DFT-HSE06 gives a complex of substitutional Ga on the In site and substitutional Mo on the In site in cubic In₂O₃ (in its lowest form at each charge) (remark: the supercell may bias an open shell's anisotropy; not checked against measurements) a slope of the formation energy with tensile biaxial strain in the (001) plane (charge +2, Fermi level at the valence band top, minimum over orientations) of 95 meV/%, a slope of the formation energy with tensile biaxial strain in the (001) plane (charge +2, Fermi level at the valence band top, maximum over orientations) of 137 meV/%, a slope of the formation energy with tensile strain under uniaxial stress along [110] (charge +2, Fermi level at the valence band top, minimum over orientations) of 16 meV/% and a slope of the formation energy with tensile strain under uniaxial stress along [110] (charge +2, Fermi level at the valence band top, maximum over orientations) of 58 meV/%.
r2SCAN+rVV10 gives the reaction Hf* + 4 F* + 2 HNMe2(g) → HfF2(NMe2)2(g) + 2 HF(g) at the added Hf atom (originally bonded to 6 F) on HfF₄(100) with an extra HfF₄ formula unit (1.52 nm² cell) (remark: this method missed its lab check on which materials etch) an overall reaction energy per atom removed of 4.37 eV.
RPBE on rescaled r2SCAN geometries predicts that He trapped at a vacancy of Si in TiSi2 (space group Cmcm) (the lowest of the inequivalent Si sites, He next to 6 Ti and 6 Si) (remark: not checked against measurements) has a binding energy of interstitial He to the vacancy (positive if they attract, without zero-point energy) of 2.22 eV and a binding energy of interstitial He to the vacancy (positive if they attract, with zero-point energy from r2SCAN) of 2.27 eV.
DFT-HSE06 gives a N_3≡B configuration, B substituting for the dangling-bond Si, near the interface of Si₃N₄ on the polar Al₀.₂₅Ga₀.₇₅N faces (5.1 Å into the amorphous Si3N4 from interface 2, the N face, (000-1), of Al0.25Ga0.75N against Si3N4) (remark: one site in one model; not checked against measurements) a passivation reaction energy (negative if exothermic) exchanging atoms with α-rhombohedral B and Si (Fermi level at mid-gap of Al0.25Ga0.75N) of -1.52 eV.
rev-vdW-DF2 predicts that gaseous Fe(C17H29)(P5) (C17H29 has SMILES CC(C)(C)c1cc(C(C)(C)C)[c-](C(C)(C)C)c1) (from the crystal with space group P21/c, 4 formula units per primitive cell) has a dipole moment of 4.51 D, a mean Fe-P bond length of 2.377 Å and a mean Fe-C bond length of 2.096 Å.
DFT-r2SCAN predicts that α-Ga2O3 (R-3c) with Sb on 6.25% of the Ga sites (2.6×10²¹ cm⁻³) (periodic array of neutral dopants, at the undoped r2SCAN lattice, no spin-orbit coupling) (remark: not checked against measurements; one dopant per cell can't show mixed charge states) has a number of free carriers per dopant in the host's bands of 0.00.
LAK on r2SCAN geometries gives α-Ga₂O₃ in space group R-3c with Ta on 1.56% of its Ga sites, N(Ta) = 6.5×10²⁰ cm⁻³ (periodic array of neutral dopants, at the undoped r2SCAN lattice, site symmetry 1, no spin-orbit coupling) (remark: the same calculation in HSE06 missed its lab check; another form is close in energy, and other methods may prefer it) an optical effective mass along c (undoped host with as many electrons in rigid bands) of 0.389 m_e and an optical effective mass perpendicular to c (undoped host with as many electrons in rigid bands) of 0.371 m_e.
rev-vdW-DF2 with HSE06 band edges gives substitutional P on the Pb site in B1 PbS (with the pure elements as reservoirs) (remark: not checked against measurements) a formation energy with Fermi level in mid gap of 1.80 eV and a most stable charge with Fermi level in mid gap of 1 e.